Calculated properties

CHGNet 0.3.0+D3(BJ) (machine-learned potential) run on ordered Cd0.5Zn0.5S0.5Se0.5 (#156) finished: lowest zone-centre optic mode frequency (negative when imaginary) = 54.38 1/cm
GFN1-xTB (tight binding) run on ordered MoS1.5Se0.5 (#156), +1.2% shear deformation between [11-20] and [0001] (remark: doubtful: it relaxed to a cell whose proportions differ from the given one's by over 8%) finished: lowest zone-centre optic mode frequency (negative when imaginary) = 20.01 1/cm
Stillinger-Weber (force field) run on ordered HgSe0.5Te0.5 (#156), +3% [11-20] uniaxial strain finished: lowest zone-centre optic mode frequency (negative when imaginary) = 40.68 1/cm
MACE-MPA-0 (machine-learned potential) run on Li2NbO6Sb (#148), +0.75% [0001] uniaxial strain finished: lowest zone-centre optic mode frequency (negative when imaginary) = 141.0 1/cm
MACE-MPA-0 (machine-learned potential) run on Bi2GeTe4, sheet, under an in-plane biaxial strain of +2% finished: lowest zone-centre optic mode frequency (negative when imaginary) = 25.27 1/cm
GGA-PBEsol run on SnSi3O8 (R3m) finished: lowest zone-centre optic mode frequency (negative when imaginary) = -195.1 1/cm
SevenNet-l3i5 (machine-learned potential) run on CO8Si3 (#156) finished: lowest zone-centre optic mode frequency (negative when imaginary) = -208.8 1/cm
PET-OMat-S (machine-learned potential) run on Ti3MoAl8 (Imm2) finished: lowest zone-centre optic mode frequency (negative when imaginary) = 101.9 1/cm
PET-MAD-S 1.6+D3(BJ) (machine-learned potential) run on Al2As3Ga (#156), ε_biax = -1.2% in the (0001) plane finished: lowest zone-centre optic mode frequency (negative when imaginary) = 61.85 1/cm
MACE-MPA-0 (machine-learned potential) run on MoNb (#65), ε_biax = -3% in the (001) plane finished: lowest zone-centre optic mode frequency (negative when imaginary) = 166.2 1/cm
vdW-DF-cx run on WC-type molybdenum monophosphide, (10-10) in-plane biaxial strain of -3%, no out-of-plane cell relaxation finished: lowest zone-centre optic mode frequency (negative when imaginary) = 450.2 1/cm
MACE-MPA-0+D3(BJ) (machine-learned potential) run on Br2F2Ti (#65), ε_biax = +0.8% in the (010) plane finished: lowest zone-centre optic mode frequency (negative when imaginary) = 35.45 1/cm
GGA-PBEsol run on Na3As-type trilithium phosphide, ε_biax = +1% in the (11-20) plane finished: lowest zone-centre optic mode frequency (negative when imaginary) = 125.5 1/cm
PET-OMAD-S (machine-learned potential) run on In3La3TlGa2 (P-6) finished: lowest zone-centre optic mode frequency (negative when imaginary) = 41.98 1/cm
r2SCAN meta-GGA run on zirconium(I) chloride (ZrCl), sheet, under an in-plane biaxial strain of -0.8% finished: lowest zone-centre optic mode frequency (negative when imaginary) = 85.21 1/cm
MACE-MPA-0 (machine-learned potential) run on Ga3Nb (#139), at 10 GPa finished: lowest zone-centre optic mode frequency (negative when imaginary) = 107.6 1/cm
PBE+D3(BJ) run on ordered TiNI0.5Br0.5 (#25) finished: lowest zone-centre optic mode frequency (negative when imaginary) = 48.23 1/cm
SevenNet-l3i5 (machine-learned potential) run on CeNiO4Sr (#107) finished: lowest zone-centre optic mode frequency (negative when imaginary) = -108.8 1/cm
GFN1-xTB (tight binding) run on tungsten disulphide (WS2) (#194), uniaxially strained by +2% along [11-20], zero transverse strain finished: lowest zone-centre optic mode frequency (negative when imaginary) = 21.06 1/cm
GGA-PBEsol run on Sn3Y (#225), at 2 GPa finished: lowest zone-centre optic mode frequency (negative when imaginary) = 82.06 1/cm
bond-order (force field) run on ordered CdSe0.5Te0.5 (#115), ε_biax = -1.6% in the (001) plane finished: lowest zone-centre optic mode frequency (negative when imaginary) = 78.51 1/cm
SevenNet-0 (machine-learned potential) run on CoCuHf2 (#123) finished: lowest zone-centre optic mode frequency (negative when imaginary) = -34.59 1/cm
PET-OMAD-S (machine-learned potential) run on BiSb (R3m) finished: lowest zone-centre optic mode frequency (negative when imaginary) = 82.55 1/cm
MACE-MPA-0 (machine-learned potential) run on lanthanum metaborate (LaB3O6) (#5) finished: lowest zone-centre optic mode frequency (negative when imaginary) = 77.60 1/cm
PET-MAD-S 1.6 (machine-learned potential) run on BiGeSbTe4 (#119) finished: lowest zone-centre optic mode frequency (negative when imaginary) = -123.5 1/cm
GFN1-xTB (tight binding) run on C6Si5Sn (#157) finished: lowest zone-centre optic mode frequency (negative when imaginary) = 159.6 1/cm
PET-OMat-S (machine-learned potential) run on Co3Fe (#221), with the lattice vectors of Pt3Fe finished: lowest zone-centre optic mode frequency (negative when imaginary) = -30.97 1/cm
PET-OMat-S (machine-learned potential) run on Au2FeNi (#123) (remark: not the ground state) finished: lowest zone-centre optic mode frequency (negative when imaginary) = 76.87 1/cm
GGA-PBEsol run on 3C-SiC (F-43m), +2% uniaxial strain along [001] finished: lowest zone-centre optic mode frequency (negative when imaginary) = 792.1 1/cm
GGA-PBE run on ordered Mg0.25Zn0.75O (#121) finished: lowest zone-centre optic mode frequency (negative when imaginary) = 136.5 1/cm
r2SCAN meta-GGA run on TiCo (Pm-3m), -1.5% biaxial strain in the (001) plane finished: lowest zone-centre optic mode frequency (negative when imaginary) = 251.0 1/cm
MACE-MPA-0 (machine-learned potential) run on CaCdCl4, sheet finished: lowest zone-centre optic mode frequency (negative when imaginary) = 54.83 1/cm